{"compound": "rock-salt YN", "space_group": "No. 225", "system": "temperature: 300", "method": "Boltzmann equation in PET-MAD, on a structure that the potential relaxed and DFT didn't", "wave-like tunneling fraction of κ_L at room temperature from the Boltzmann transport equation with a machine learning potential [%]": 0.95, "relative contribution of four-phonon processes to the scattering of heat-carrying modes at room temperature, from the Boltzmann transport equation with a machine-learned potential [%]": 7.8, "κ-weighted median phonon MFP (MLIP, BTE, 300 K) [nm]": 36.8, "MLIP lattice thermal conductivity in the a direction at room temperature from the phonon BTE [W/m·K]": 16.66, "phononic thermal conductivity κ_ph parallel to the crystallographic b axis at room temperature from the BTE with a machine learning potential (MLP) [W/m·K]": 16.66, "c-axis lattice thermal conductivity at room temperature from the Boltzmann transport equation with a machine-learned potential [W/m·K]": 16.66}
{"compound": "CaZn3O4", "space_group": "No. 31", "method": "a switching path (energies and Berry phases in r2SCAN)", "intrinsic coercive electric field E_c [MV/cm]": 16.4}
{"compound": "Mg4Pd3Cu", "space_group": "No. 229", "system": "(211) surface plane", "method": "r2SCAN", "γ_surf [J/m²]": 1.31}
{"compound": "HfO", "space_group": "P-62m", "system": "temperature: 300", "method": "Boltzmann equation in PET-MAD, on a structure that the potential relaxed and DFT didn't", "mean relative phonon linewidth at room temperature (BTE, machine-learning potential) [%]": 0.38, "wave-like tunneling fraction of κ_L at room temperature from the Boltzmann transport equation with a machine learning potential [%]": 0.58, "relative contribution of four-phonon processes to the scattering of heat-carrying modes at room temperature, from the Boltzmann transport equation with a machine-learned potential [%]": 18.4, "κ-weighted median phonon MFP (MLIP, BTE, 300 K) [nm]": 88.3}
{"compound": "CaSb2Te4", "space_group": "R-3m", "method": "perturbation theory (r2SCAN)", "clamped-ion permittivity ε_∞ used for AMSET transport calculations": 17.2}
{"compound": "Mg6SeS5", "space_group": "No. 12", "method": "r2SCAN", "crystallographic density D_x [g/cm^3]": 2.95, "formation energy with respect to competing phases [meV/atom]": 9, "atomization energy per atom [eV atom⁻¹]": 3.93}
{"compound": "Sc3S4", "space_group": "No. 12", "method": "r2SCAN", "width of the transparency window above the lowest plasmon [eV]": 1.23, "width of the spectral range with hyperbolic behavior [eV]": 0.02, "CIELAB chroma": 16, "L* colour parameter": 47, "color coordinate a*": -1, "b*": -16}
{"compound": "ZnIr2Te4", "space_group": "No. 227", "method": "r2SCAN+rVV10", "volume per atom [Å³/atom]": 25.1}
{"compound": "SbAs9Cl26", "space_group": "No. 1", "method": "HSE06", "calculated bandgap energy [eV]": 2.22}
{"compound": "Ni4Be8Si", "space_group": "No. 87", "method": "r2SCAN", "net magnetic moment μ [μB per atom]": 0.00}
{"compound": "Zr4Mo3Re3Tc2", "space_group": "No. 187", "system": "spin-orbit: if heavy", "method": "the Boltzmann equation for a metal (on r2SCAN's electron-phonon coupling, with PBEsol's spin-orbit correction)", "electron-phonon resistivity ρ_e-ph at room temperature [μΩ-cm]": 107.07, "electrical resistivity due to phonon scattering at room temperature in the direction of highest conductivity (r²SCAN plus any spin-orbit coupling correction) [μΩ-cm]": 99.89, "ratio of worst-direction to best-direction resistivity in r2SCAN, after any SOC correction": 1.11, "electron mean free path λ (300 K) [nm]": 1.7, "electron Drude lifetime τ_D at room temperature from r2SCAN, with spin–orbit correction if any [fs]": 5.1, "ρ(300 K) for 8 nm × 8 nm wire (r2SCAN, SOC-corrected where applicable) [μΩ-cm]": 115.4}
{"compound": "Li2Ba3Zr(PO4)4", "space_group": "P-3", "method": "HSE06", "frequency of the highest optical mode at Γ calculated with the HSE06 hybrid functional, neglecting LO–TO splitting [cm⁻¹]": 1210, "integrated molar absorption coefficient of the strongest IR line at the HSE06 level [km/mol per formula unit]": 6331, "HSE06 total integrated infrared absorption intensity per unit volume [km/mol per Å³]": 53.19, "HSE06 IR intensity ratio I_max/ΣI [%]": 32, "wavenumber of the most intense infrared band calculated with HSE06 [cm⁻¹]": 989}